Calculated properties

- β-silicon nitride, v_{N}–Ti_{Si}, charge 0, spin 1/2, on the N site with 3 Si at a mean 1.73 Å, about Cs symmetry, nucleus: Si with 4 N at 1.71 to 1.74 Å, 3.17 Å from the atom with the most spin, mean of 2 alike: r²SCAN on HSE06 geometries (remark: the isotropic part lacks core polarization) isotropic ²⁹Si hyperfine coupling a -7.63 MHz, axial ²⁹Si hyperfine coupling b (A∥ = a + 2b) -0.38 MHz
- alpha-quartz SiO2 (P3221), C on Si's site next to N on O's site, charge 0, spin 1/2, about C1 symmetry, nucleus: Si with 3 O at 1.61 to 1.62 Å and 1 N at 1.74 Å, 1.74 Å from the atom with the most spin: HSE06 hybrid DFT (remark: the isotropic part lacks core polarization) isotropic ²⁹Si hyperfine coupling a 40.2 MHz, axial ²⁹Si hyperfine coupling b (A∥ = a + 2b) -0.98 MHz
- diamond cubic silicon (Fd-3m, no. 227), Pt_{Si}–As_{Si}, charge 0, spin 1/2, about Cs symmetry, nucleus: Si with 4 Si at 2.35 to 2.39 Å, 3.79 Å from the atom with the most spin, mean of 2 alike: HSE06 hybrid DFT (remark: the isotropic part lacks core polarization) isotropic ²⁹Si hyperfine coupling a -24.7 MHz, axial ²⁹Si hyperfine coupling b (A∥ = a + 2b) -2.82 MHz
- 3C-silicon carbide, B_{Si} defect, 3C polytype, charge 0, spin 1/2, about C3v symmetry, nucleus: Si with 4 C at 1.86 to 1.90 Å, 1.86 Å from the atom with the most spin, mean of 3 alike: DD-PBE0 on HSE06 geometries (remark: the isotropic part lacks core polarization) isotropic ²⁹Si hyperfine coupling a 24.1 MHz, axial ²⁹Si hyperfine coupling b (A∥ = a + 2b) 0.54 MHz
- hafnon (hafnium silicate), H_{i}–v_{O}, charge -2, spin 1/2, about C1 symmetry, nucleus: Si with 4 O at 1.58 to 1.64 Å, 3.23 Å from the atom with the most spin: HSE06 hybrid DFT (remark: the isotropic part lacks core polarization) isotropic ²⁹Si hyperfine coupling a -13.9 MHz, axial ²⁹Si hyperfine coupling b (A∥ = a + 2b) -1.01 MHz
- wurtzite AlN (P63mc), Si on N's site, charge +1, spin 1, about Cs symmetry, nucleus: Si with 4 Al at 2.26 to 2.41 Å, part of the defect and with the most spin: r²SCAN on HSE06 geometries (remark: the isotropic part lacks core polarization) isotropic ²⁹Si hyperfine coupling a -37.6 MHz, axial ²⁹Si hyperfine coupling b (A∥ = a + 2b) 36.8 MHz
- Si2N2O (disilicon dinitride oxide) (Cmc21, no. 36), v_{N}–B_{Si}, charge -1, spin 1/2, about C1 symmetry, nucleus: Si with 1 O at 1.62 Å and 3 N at 1.73 to 1.74 Å, 2.91 Å from the atom with the most spin: HSE06 hybrid DFT (remark: this charge is never the stable one; the isotropic part lacks core polarization) isotropic ²⁹Si hyperfine coupling a -35.5 MHz, axial ²⁹Si hyperfine coupling b (A∥ = a + 2b) -1.86 MHz
- zinc blende SiGe, B_{i} defect, an ordered alloy, charge 0, spin 1/2, about Cs symmetry, nucleus: Si with 1 B at 1.95 Å and 3 Ge at 2.38 to 2.45 Å, 3.31 Å from the atom with the most spin: HSE06 hybrid DFT (remark: this charge is never the stable one; the isotropic part lacks core polarization) isotropic ²⁹Si hyperfine coupling a -71.2 MHz, axial ²⁹Si hyperfine coupling b (A∥ = a + 2b) -2.08 MHz